{"compound": "atomic O adsorbed on 4H-SiC(000-1), with one H on each top C atom", "system": "areal density of adsorbates: 1.02 nm⁻²", "method": "RPBE-D3//r2SCAN+rVV10", "remark": "not checked against measurements; at best metastable, as a reacted form is lower in r2SCAN+rVV10; a bond of the surface opens", "adsorption energy (negative if bound) [eV]": -3.19, "adsorption energy (against half a free O2 molecule) [eV]": -0.30}
{"compound": "organosilicate glass (SiCOH) with one methyl group to three Si (modelled as Si30C10O55H30)", "system": "one NH3 molecule, at one cell's bottleneck, in a ring of 10 Si and 10 O atoms, centred 0.9 Å from the nearest atom of the undisturbed glass, closest contact H to O 2.10 Å, at the transition state", "method": "r2SCAN+rVV10", "remark": "the glass is a bond-switching model; a lower path may be missing", "harmonic wavenumber of the guest with the glass held still (highest mode) [cm-1]": 3620, "harmonic wavenumber of the guest with the glass held still (2nd highest mode) [cm-1]": 3590, "harmonic wavenumber of the guest with the glass held still (3rd highest mode) [cm-1]": 3470, "harmonic wavenumber of the guest with the glass held still (4th highest mode) [cm-1]": 1650, "harmonic wavenumber of the guest with the glass held still (5th highest mode) [cm-1]": 1620, "harmonic wavenumber of the guest with the glass held still (6th highest mode) [cm-1]": 1040}
{"compound": "aqueous reaction [BF4]⁻ + H2O → HF + [BF3(OH)]⁻", "system": "1 M undissociated species in pure water, implicit solvent only", "method": "r2SCAN-D4/SMD//B3LYP-D4", "remark": "ωB97M-V favors borates' fluorination far too much, to judge by measurements; the continuum hydrates HF too weakly", "Gibbs energy of reaction at 25 °C [kJ/mol]": 52.0}
{"compound": "TiN(111)/Hf0.5Zr0.5O2 (orthorhombic)/TiN(111) + 5.6 O/nm²", "system": "Zr atom (bonded to 6 O at 2.00 to 2.58 Å and 1 Cl at 2.52 Å; bonded to the added Cl; 2.9 Å into the orthorhombic Hf0.5Zr0.5O2 from the electrode's outer plane that the polarization points away from) at Cl on O's site (1.6 Å into the orthorhombic Hf0.5Zr0.5O2 from the electrode's outer plane that the polarization points away from) in a stack", "method": "DFT-r2SCAN", "remark": "one small model of the interface; the oxide has a head-to-head domain wall", "Bader charge of Zr (ground state) [e]": 2.59}
{"compound": "Sr-doped polar orthorhombic ZrO2 (Pca2₁) with Sr on 6.25% of cation sites and charge-compensating vacancies on 3.12% of O sites", "system": "(001) epitaxial film, -2% biaxial strain, alloy modeled by one Zr30Sr2O62 SQS", "method": "r2SCAN+rVV10", "effective coordination number of Sr": 6.1, "mean bond length of Sr [Å]": 2.442, "effective coordination number of Zr": 6.5, "mean bond length of Zr [Å]": 2.125, "effective coordination number of O": 3.3, "mean bond length of O [Å]": 2.127}
{"compound": "SiH3N(CH3)2 adsorbed on Si-terminated t-WSi2(112)", "method": "detailed balance with unit sticking on rev-vdW-DF2", "remark": "this method missed its lab check on binding energies", "log10 of the desorption rate constant in s⁻¹ (200 °C)": 5.0, "log10 of the desorption rate constant in s⁻¹ (300 °C)": 7.2, "log10 of the desorption rate constant in s⁻¹ (400 °C)": 8.7}
{"compound": "aqueous conversion of [Ga(C4H3O6)(H2O)3] (octahedral, singlet, ligand bound by 1 alcohol O and 2 carboxyl O, protonated at alcohol O) to [Ga(C4H4O6)(OH)(H2O)3] (octahedral, singlet, ligand bound by 1 alcohol O and 1 carboxyl O, protonated at alcohol O and carboxyl O)", "system": "balanced by liquid water; ligand, in any protonation state: L-tartrate", "method": "LC-ωPBE-D3(BJ)/SMD//B3LYP-D4 with no outer waters", "remark": "not checked against measurements", "standard Gibbs energy change at 25 °C [kJ/mol]": 11.8}
{"compound": "acid dissociation [NbOF2(OH)(H2O)2] ⇌ [NbOF2(OH)2(H2O)]⁻ + H⁺ in water", "method": "r2SCAN-D4/SMD//B3LYP-D4 with no outer waters and a literature proton hydration energy", "remark": "the same calculation in ωB97M-V/SMD missed its lab check; the method's mean absolute error on like measurements is 4.0 log units", "pKa at 25 °C": 4.2}